{"formula": "tetragonal Ag2Bi2O4Se2Zr", "sg": "No. 139", "case": "+0.75% isotropic strain within the (001) plane", "xc": "DFT (PBEsol)", "effective mass of electrons [m0]": 0.22}
{"formula": "monoclinic C6Ge6Si3Sn", "sg": "No. 6", "case": "+2% isotropic strain within the (001) plane", "xc": "DFT (PBEsol)", "remark": "doubtful: the gap is so narrow that the bands may be inverted", "effective mass of electrons [m0]": 0.43}